Simulation summary

According to r²SCAN, Pb(OH)Cl(001) (Pnma) (Cl termination above H, from the bulk band edges) has an electron affinity χ of 2.55 eV. At the HSE level, Zr₆O₁₁(010) (Pmm2) (Zr₃O₆ termination above Zr₃O₅, from the bulk band edges) shows an electron affinity χ of 1.78 eV. At the r2SCAN+rVV10 level, Zn₂Sn₂As₃P(100) (C2) (a half-occupied layer of As termination above ZnSn, from the bulk band edges) shows an electron affinity χ of 4.52 eV. According to r²SCAN, the (100) surface of MnPt3O6 (Cmmm) (ending in half a plane of O over half a plane of Pt, half a plane of O and MnPtO2, from the bulk band edges) has an electron affinity χ of 5.38 eV. According to r2SCAN+rVV10, MgRu₂O₈(112) (P1) (a half-occupied layer of O termination above Mg, from the bulk band edges) has an electron affinity χ of 5.71 eV. At the r2SCAN+rVV10 level, Pb₃SnTe₄(001) (P4/mmm) (SnTe termination above PbTe, from the bulk band edges) shows an electron affinity χ of 3.94 eV. According to r2SCAN+rVV10, ordered Sr₀.₅Ca₀.₅Te(10-14) (R-3m) (SrCaTe₂ termination above SrCaTe₂, from the bulk band edges) has an electron affinity χ of 2.78 eV. According to HSE, Tl₃NbSe₄(100) (I-43m) (2 Se termination above Tl₃Nb, from the bulk band edges) has an electron affinity χ of 3.84 eV. According to HSE, Ca₃CoIrO₆(11-20) (R-3c) (2 Ca termination above 2 O, from the bulk band edges) has an electron affinity χ of 2.24 eV. According to r2SCAN+U, Ca₂FeSbO₆(010) (P2₁/c) (2 O termination above Ca, from the bulk band edges) has an electron affinity χ of 4.18 eV. According to r²SCAN, Na₂BaMg(PO₄)₂(10-10) (P-3) (O termination above NaPO, from the bulk band edges) has an electron affinity χ of 1.19 eV. At the r²SCAN level, Sr₃VO₆(010) (Cmc2₁) (2 O termination above O, V and 3 Sr, from the bulk band edges) shows an electron affinity χ of 5.07 eV.